Formula, Functional, Energy referenced to the starting point [eV]
"MoS2: monolayer MoS2 with 3 Mo removed, structure 3ef066", PBEsol, 0.58
"SiC: 4H-SiC with 1 Al and 3 C added, and 3 Si removed, structure 85856c", PBEsol, -12.55
"HfO2: monoclinic HfO2 with 1 C, 1 F and 3 H added, and 1 O removed, structure 1c6602", PBEsol, -3.70
"Si: silicon with 3 Si removed, in charge state −1, structure de127c", PBEsol, -0.99